Calculated properties

| crystal | case | theory | remark | result |
|---|---|---|---|---|
| (10-10)-plane 180° domain wall of wz-Al0.833Mg0.083Zr0.083N | IDB* zigzag wall, one random alloy configuration, 216-site supercell | LDA on r2SCAN+rVV10 geometries | not checked against measurements; the path didn't fully converge | mean energy barrier for one-step propagation of a planar domain wall 339 mJ/m² |
| methylated amorphous SiO2 as a model for SiOCH, with 2.8 Si–CH3 nm⁻² and 1.4 OH nm⁻² | reaction O-H* + Ru(dmpd)2 → O-Ru(dmpd)* + Hdmpd (Ru(dmpd)2 = bis(2,4-dimethylpentadienyl)ruthenium) at a full inhibitor layer of (dimethylamino)trimethylsilane (bound by SiMe3(NMe2) + H* → SiC3H9* + C2H7N; 0.7 per nm²), 10 Pa gas pressure, 1.45 nm² cell | transition-state theory on r2SCAN+rVV10 | not checked against measurements; one patch of a glass that a learned potential made; the slab may have a lower form; with estimated vibrations | lg(r_net / s⁻¹) per site, competing pathways excluded, T = 150 °C -12.5; lg(r_net / s⁻¹) per site, competing pathways excluded, T = 250 °C -10.4; lg(r_net / s⁻¹) per site, competing pathways excluded, T = 350 °C -8.9 |